Calculations on wurtzite-structure Al0.83Sc0.17N with 8.33% of its cation sites occupied by Y (zero stress, single Al36Sc8Y4N48 SQS, homogeneous polarization switching via the nonpolar h-BN-like phase) with r²SCAN+rVV10 (remark: this method missed its lab check; real films switch at far lower fields) yield an intrinsic coercive field from the path's steepest slope (forward) of 20.0 MV/cm and an intrinsic coercive field from the path's steepest slope (backward) of 19.9 MV/cm. Calculations on an O atom (bonded to 1 Ga and 3 Zn; 3.47 Å from the defect) at interstitial H (charge -1; as a hydroxyl; nearest metals Ga at 2.3 Å, Ga at 2.5 Å, Ga at 2.6 Å, Zn at 3.1 Å and Zn at 3.1 Å) in amorphous Ga-Zn-O with Ga:Zn = 1:2 with r2SCAN meta-GGA (remark: not checked against measurements; a learned potential made the glass; metals trap two of the electrons, and in HSE06 such forms are almost never as stable as charge +1; without the cell's charged background, about 0.2 eV higher per unit of positive charge; with the core hole its sign may differ) yield an initial-state O 1s binding-energy shift (relative to its element's mean in the defect-free film) of 0.68 eV and an initial-state O 1s binding-energy shift (relative to the same atom without the defect) of -0.23 eV. Calculations on RuF3 adsorbed on Al-terminated RuAl(100) precovered with 7.4 C per nm² (lateral cell area: 1.07 nm²) with optB88-vdW//rev-vdW-DF2 (remark: the same calculation in rev-vdW-DF2 missed its lab check on clean surfaces; the surface itself rearranges; the layer rearranges into a lower form than its reference; the layer has a lower arrangement that the search missed; the search may have missed a lower arrangement of the layer) yield an adsorption energy (negative if bound) of -6.76 eV. Calculations on the gas-phase dissociative electron attachment e⁻ + GeMe → Ge⁻ + CH3 with B2GP-PLYP-D3(BJ)//ωB97X-D3(BJ) (remark: not checked against measurements) yield a thermochemical threshold energy at 0 K of 1.40 eV. With HSE06 on r²SCAN+rVV10 geometries, we obtain for non-polar orthorhombic (Pbcn) HfO2 with Si on 6.25% of the cation sites and uncompensated vacancies on 1.56% of the O sites (stress-free, one quasi-random Hf30Si2O63 cell) (remark: not checked against measurements) a computed band gap (counting any defect levels) of 2.73 eV. With r²SCAN-D4//ωB97X-D3(BJ), we obtain for dissociative ionization of gaseous PtCl(CO)2 to PtCl(CO)⁺ + CO + 2e⁻ by electron impact (remark: not checked against measurements) a thermochemical threshold energy at 0 K of 11.23 eV. Calculations on the reaction CNH* → CN* + H* on Si/Ti-terminated Ti5Si3(0001) with harmonic transition-state theory on r²SCAN+rVV10//rev-vdW-DF2 (remark: the same calculation in rev-vdW-DF2 missed its lab check on barriers; run without spin, with rev-vdW-DF2's change with spin added; the program warned about an electronic state) yield a log10 of the forward rate constant in s⁻¹ (200 °C) of 4.1, a log10 of the forward rate constant in s⁻¹ (300 °C) of 5.8, a log10 of the forward rate constant in s⁻¹ (400 °C) of 7.0 and a log10 of the backward rate constant in s⁻¹ (300 °C, per site at unit coverages) of -6.5. With one-shot HSE06 on r²SCAN+rVV10 orbitals and geometries, we obtain for a freestanding (001)-oriented tetragonal HfO2 (P42/nmc) thin film with a thickness of 6 cation layers (planes indexed in a 3.6 Å × 3.6 Å × 5.2 Å cell, 3 O → 2 N exchanges at a coverage of 1 per 25 Å² cell on each face) (remark: not checked against measurements; the film left that phase as it relaxed, and what it became depends on the search; the k-mesh can miss a band edge) an ionisation energy (mean of both faces) of 7.63 eV, an electron affinity (mean of both faces) of 3.02 eV and a computed band gap (counting any surface states) of 4.61 eV. With RPBE//rev-vdW-DF2, we obtain for the reaction TiBr* + H* → Ti* + HBr* on Si-terminated C49-TiSi2(021) (axes a < c < b) (remark: this method puts whole depositions too far uphill) a reaction energy (each species adsorbed separately) of 2.26 eV. Calculations on the Li_Be defect in wurtzite BeO [P6_3mc, no. 186] (-1 charge state, 1 × 10²⁰ defects per cm³, excluding phonon scattering by free carriers) with HSE06 (partly with r²SCAN force constants) + T-matrix and Boltzmann transport (remark: the same calculation in r2SCAN missed its lab check on dopants that give free carriers; the defect's scattering is probably a little low) yield a mean phonon-defect scattering rate from the force-constant change alone (3 THz) of 0.29 ns⁻¹, a mean phonon-defect scattering rate from the force-constant change alone (4 THz) of 1.0 ns⁻¹, a mean phonon-defect scattering rate from the force-constant change alone (6 THz) of 7.1 ns⁻¹, a mean phonon-defect scattering rate from the force-constant change alone (8 THz) of 45 ns⁻¹, a mean phonon-defect scattering rate from the force-constant change alone (12 THz) of 71 ns⁻¹ and a mean phonon-defect scattering rate from the force-constant change alone (16 THz) of 66 ns⁻¹. Calculations on gaseous Al(vinyl) (name: vinylaluminium) with CCSD(T)//ωB97X-D3(BJ) (remark: not checked against measurements) yield a vertical ionization energy of 8.02 eV and an adiabatic ionization energy of 7.91 eV. Calculations on gaseous Zn(allyl)Me (name: (allyl)(methyl)zinc) with r²SCAN-D4//ωB97X-D3(BJ) (remark: not checked against measurements; the ion is at best metastable) yield an adiabatic electron affinity of -0.11 eV and an anion vertical detachment energy of 0.52 eV. With r²SCAN+rVV10, we obtain for fluorine adatom on a clean silver (111) surface (areal density of adsorbates: 0.87 nm⁻²) a net Bader charge on the adsorbate of -0.72 e, a work function change on adsorption of 0.27 eV and a magnitude of the adsorbate's Hirshfeld spin moment of 0.00 μB. With r²SCAN+rVV10, we obtain for InMe3 adsorbed on fluorinated wurtzite ZnO(10-10), with 11.9 F per nm² (non-dissociative adsorption, θ = 0.75 nm⁻²) (remark: partly dissociated, with a bond stretched by over 18%; the surface is metastable, as it has a lower form; at best metastable, as a reacted form is lower in r2SCAN+rVV10; a bond of the surface opens) a shortest bond from adsorbate In to surface F of 2.23 Å, a shortest bond from adsorbate C to surface Zn of 1.98 Å and a largest change in In-C bond length on adsorption of 0.532 Å. Calculations on an O atom (bonded to 2 In and 1 Ga; 3.28 Å from the defect) at an O vacancy (charge 0; the missing O was bonded to 3 In; nearest metals In at 1.8 Å, In at 1.8 Å, In at 3.0 Å, In at 3.2 Å and In at 3.5 Å) in amorphous InGaZnO_x (In/Ga/Zn molar ratio 10/1/1) with HSE06 on r²SCAN geometries (remark: such values missed their lab check; a learned potential made the glass) yield a quadrupole coupling C_Q of ¹⁷O of 5.01 MHz. With r2SCAN meta-GGA, we obtain for a Ga atom (bonded to 4 O; 3.26 Å from the defect) at an O vacancy (charge +2; the missing O was bonded to 2 In, 1 Ga and 1 Zn; nearest metals Zn at 2.0 Å, In at 2.2 Å, Ga at 2.3 Å, In at 2.6 Å and Zn at 3.1 Å) in amorphous InGaZnO_x (In/Ga/Zn molar ratio 4/2/3) (remark: such values missed their lab check; a learned potential made the glass) a quadrupole coupling C_Q of ⁷¹Ga of 20.5 MHz and a field-gradient asymmetry η of 0.60. Calculations on HfCl4 adsorbed on a full inhibitor layer of benzenethiol (bound by PhSH + NH2* → C6H5S* + NH3; 3.4 per nm²) on amorphous Si3N4 with 4.3 NH2 and 4.3 NH per nm² (1.16 nm² cell) with transition-state theory on HSE06-D3(BJ)//r²SCAN+rVV10 (remark: not checked against measurements; one patch of a glass that a learned potential made; the slab has a lower form; with estimated vibrations) yield a log10 of the rate constant of molecular desorption in s⁻¹ (150 °C) of 11.0, a log10 of the rate constant of molecular desorption in s⁻¹ (250 °C) of 12.1 and a log10 of the rate constant of molecular desorption in s⁻¹ (350 °C) of 12.8. Calculations on wurtzite-structure AlN with 8.33% of its cation sites occupied by La ((0001) epitaxial film, +1% biaxial strain, alloy modeled by one Al44La4N48 SQS) with r2SCAN meta-GGA (remark: not checked against measurements) yield a lattice constant a of 3.216 Å and a lattice constant c of 5.049 Å. Calculations on the first intermediate in the aqueous cleavage of the Ge-Ge bond of Ge(OH)3-GeH3 (a cluster model of germanium) by OH⁻ (3 further explicit waters, etchant at 1 mol/L, associative path; at this point: adduct) with B3LYP-D4/C-PCM yield a Ge-Ge distance (bond to the leaving group) of 2.445 Å. Calculations on MeNH2 adsorbed on hydroxylated monoclinic ZrO2(-111), with 4.5 bridging OH per nm² (coverage 0.75 per nm², intact) with r²SCAN+rVV10 (remark: a bond of the surface opens) yield a deformation energy of the surface of 0.37 eV, a deformation energy of the adsorbate of 0.02 eV, an interaction energy of the deformed adsorbate and surface of -1.75 eV and a nonlocal dispersion term of the adsorption energy of -0.18 eV. Calculations on the Ge_B defect in cubic BAs (charge +1, atom: B with 4 As at 2.05 to 2.08 Å, 3.4 Å from the defect) with r²SCAN ΔSCF (remark: such values missed their lab check, which had only other elements) yield a core-level B 1s binding-energy shift (relative to the perfect crystal) of 0.44 eV, an initial-state part of the B 1s shift (relative to the perfect crystal) of 0.45 eV and a final-state (screening) part of the B 1s shift (relative to the perfect crystal) of -0.01 eV. With RPBE on rescaled rev-vdW-DF2 geometries, we obtain for the Nb_Ni defect 0.7 Å beneath the Si-terminated (111) surface of NiSi2 (remark: the same calculation in rev-vdW-DF2 missed its lab check on pure metals; reference state: a whole plane shifted sideways, so it may depend on the slab's size) a segregation energy (from the like site 3.8 Å deep, negative if this site is favored) of -0.87 eV. With PBE0-D3(BJ)//ωB97X-D3(BJ), we obtain for the gas-phase insertion WO2Cl2 + SiF2 → WO2(SiClF2)Cl (remark: the same calculation in ωB97M-V missed its lab check on transition metals' reaction enthalpies; a species has a lower, rearranged form) a reaction enthalpy at 298 K of -112.1 kJ/mol. With RPBE + transition-state theory with r²SCAN vibrations, we obtain for Mo–vacancy pair on the Al sublattice in Al8Mo3 [C2/m, no. 12] (unit cell angle β = 101°) (remark: the same calculation in r2SCAN missed its lab check on diffusion in compounds; a lower path may exist) a log10 of the defect's own diffusion coefficient in cm²/s at 300 °C (along a) of -19.6.